DFT results

## covellite CuS in P6<sub>3</sub>/mmc
the RPA on a reaction (on r2SCAN's orbitals, with some energies from r2SCAN+rVV10) results
remark: from its rivals
RPA-calculated mean Li half-cell voltage on discharge to 0.05 V: 2.06 V

## Mn<sub>2</sub>NbS<sub>6</sub> in C2/m
the RPA on a reaction (on r2SCAN's orbitals, with some energies from r2SCAN) results
remark: from its rivals and with the correction of another form of a product
RPA-calculated mean Li half-cell voltage on discharge to 0.05 V: 1.71 V

## Cu<sub>3</sub>TiSe<sub>4</sub> in P-43m
the RPA on a reaction (on r2SCAN's orbitals) results
RPA-calculated mean Li half-cell voltage on discharge to 0.05 V: 1.64 V

## pyrite-type CuS<sub>2</sub>
the RPA on a reaction (on r2SCAN's orbitals, with some energies from r2SCAN) results
remark: from its rivals
RPA-calculated mean Li half-cell voltage on discharge to 0.05 V: 1.96 V

## TaNbO<sub>4</sub> in P2<sub>1</sub>, reaction: anode_Li
the RPA on a reaction (on r2SCAN's orbitals, with some energies from r2SCAN) results
remark: from its rivals
RPA-calculated mean Li half-cell voltage on discharge to 0.05 V: 0.98 V